First-principles data

Q: What does r²SCAN on HSE06 geometries give for Ir on Si's site in alpha-quartz SiO2 (P3221) (charge -3, spin 1, about C1 symmetry, nucleus: Ir with 4 O at 1.91 to 2.18 Å and 1 Si at 2.23 Å, part of the defect and with the most spin) (remark: transition-metal guests' couplings missed their lab check; the ground state is unsure; the orbital term is left out, and may be large; the isotropic part lacks core polarization; in a test radical the isotropic part was over 25% off the all-electron value)?
A: The axial ¹⁹³Ir hyperfine coupling b (A∥ = a + 2b) is -12.0 MHz.